Calculated properties

## ordered Sn0.25Si0.25Ge0.5 [P3m1, No. 156], +3% biaxial strain in the (0001) plane, other dimensions held
GFN1-xTB (tight binding) results
remark: without LO-TO splitting
highest zone-center phonon: 281 cm⁻¹

## Pb3ZrTi2O9 [Pm], +1.2% biaxial strain in the (001) plane
DFT-PBEsol results
hole mass (harmonic mean over directions): 0.537 m_e
energy relative to the unstrained cell: 2.095 meV/atom
mean in-plane stress, positive in tension: 2.345 GPa

## Mg2PbSe2S [Cmc21]
PET-OMAD-S (machine-learned potential) results
formation energy: -0.94 eV per atom

## Bi2RuFeO6 [R3, No. 146]
PET-OMat-S (machine-learned potential) results
shear modulus (Hill average): 32.87 GPa
Young's modulus (Hill average): 89.22 GPa
elastic constant C11: 187.4 GPa
elastic constant C12: 127.9 GPa
elastic constant C13: 70.91 GPa
elastic constant C33: 104.4 GPa

## Li2NbPO6 [R3]
DFT-PBE results
volume: 9.9 Å³ per atom

## Lu3PbS4 [Pm-3m], on the lattice of Lu3ScS4
DFT-PBE results
density of states within about 0.2 eV of the Fermi level: 0.369 states/eV per atom

## TaNb4VN6 [P-6, No. 174], -1% uniaxial strain along [1-100]
DFT-r2SCAN results
density of states within about 0.4 eV of the Fermi level: 0.198 states/eV per atom
energy relative to the unstrained cell: 1.543 meV/atom
uniaxial stress, positive in tension: -4.233 GPa

## Pb3Si [P-4m2, No. 115]
DFT-PBEsol results
elastic constant C13: 32.41 GPa
elastic constant C33: 47.64 GPa
elastic constant C44: 9.09 GPa
Poisson's ratio (Hill average): 0.387
longitudinal speed of sound in a polycrystal: 2.528 km/s
transverse speed of sound in a polycrystal: 1.084 km/s

## Al2NP [P-6m2, No. 187]
DFT (LDA) results
calculated band gap: 0.51 eV

## Ga2AsN [Cm, No. 8]
PBE0@PBE results
calculated band gap: 1.83 eV

## WSe2, sheet, +1.2% biaxial strain in its plane
DFT-PBE results
energy relative to the unstrained cell: 3.864 meV/atom
mean in-plane stress, positive in tension: 1.666 N/m

## AgPt3Au2 [C2, No. 5]
DFT-r2SCAN results
shortest distance from Ag to its first shell of neighbours: 2.820 Å
longest distance from Ag to its first shell of neighbours: 2.905 Å